Calculated properties

crystal & space group & method & shear modulus G [GPa] & E [GPa] & experiment \\
\hline
corundum-type chromium(III) oxide & - & r2SCAN+U & 120 & 308 & shear modulus = 130 GPa (α-alumina structure, polycrystal, 300 K), Young's modulus = 276 GPa (probably elevated) \\
YFeGeH & P4/nmm & DFT (r2SCAN) & 57 & 143 & - \\